Simulation summary

formula	symmetry	case	functional	result
(010)-oriented GeSi₃O₈ surface	Immm	d_slab = 9.0 Å	PBE+D3(BJ)	calculated minimum direct band gap 2.946 eV
(112̄0)-oriented MoWN₂ surface	P3m1	d_slab = 7.3 Å	PET-OMAD-S (machine-learned potential)	E_surf 1.62 J/m²
WMoSSe3	P3m1	Ga substituting for W (next to 3 S and 3 Se), 1 in 6	PBE+D3(BJ)	unit-cell edge length a 3.272 angstrom; cell length c 25.10 angstrom; mean dopant–neighbour distance over the 6 closest atoms 2.572 angstrom; change in cell volume per atom 1.201 %
RhPtNiAl3	C2	Au substituting for Ni, 1 in 4	DFT-PBEsol	substitutional energy 0.72 eV